Computed values

According to HSE06, with r²SCAN's spin-orbit correction, trigonal Mg2In2Se5 (P-3m1, #164) has a calculated photodiode band gap of 1.32 eV.
According to HSE06, with r²SCAN's spin-orbit correction, monoclinic BiO2 (C2/c, #15) has a calculated photodiode band gap of 2.34 eV.
At the HSE06, with r²SCAN's spin-orbit correction level, Sr7ZrN6 (Pbcn) shows a calculated photodiode band gap of 1.95 eV.
At the HSE06, with r²SCAN's spin-orbit correction level, orthorhombic Sr2Ga2S5 (Pbca, #61) shows a calculated photodiode band gap of 3.76 eV.
At the HSE06, with r²SCAN's spin-orbit correction level, RaGe4O9 (P321) shows a calculated photodiode band gap of 5.02 eV.
According to HSE06, with r²SCAN's spin-orbit correction, alpha-Bi4(P2Se6)3 has a calculated photodiode band gap of 1.56 eV.
According to HSE06, with r²SCAN's spin-orbit correction, chalcopyrite CuAlTe2 has a calculated photodiode band gap of 2.12 eV.
According to HSE06, with r²SCAN's spin-orbit correction, Aurivillius-phase Bi2W2O9 (Pbcn, #60) has a calculated photodiode band gap of 3.49 eV.
At the HSE06, with r²SCAN's spin-orbit correction level, rhombohedral AuScS2 (R-3m, #166) (wavelength: 700, thickness: 2000, diameter: 50, bias: 3, gap: HSE06, bands: semilocal) shows a calculated photodiode band gap of 2.06 eV.
According to HSE06, with r²SCAN's spin-orbit correction, MgHgZn2S4 (I-4) (wavelength: 355, thickness: 2000, diameter: 50, bias: 3, gap: HSE06, bands: semilocal) has a calculated photodiode band gap of 2.59 eV.
According to HSE06, with r²SCAN's spin-orbit correction, tetragonal TlGaTe2 (I4/mcm, #140) has a calculated photodiode band gap of 0.71 eV.
According to HSE06, with r²SCAN's spin-orbit correction, Ag2GeS3 (Cmc21) has a calculated photodiode band gap of 1.63 eV.
At the HSE06, with r²SCAN's spin-orbit correction level, cubic LaAlO3 (Pm-3m, #221) shows a calculated photodiode band gap of 4.85 eV.
According to HSE06, with r²SCAN's spin-orbit correction, monoclinic Ge2WO5 (P2_1/c, #14) has a calculated photodiode band gap of 3.18 eV.
At the HSE06, with r²SCAN's spin-orbit correction level, monoclinic SrCa5O6 (C2/m, #12) shows a calculated photodiode band gap of 5.18 eV.
According to HSE06, with r²SCAN's spin-orbit correction, AgHg2AlSe4 (I-4) (wavelength: 940, thickness: 600, diameter: 5, bias: 1.2, gap: HSE06, bands: hse06) has a calculated photodiode band gap of 0.83 eV.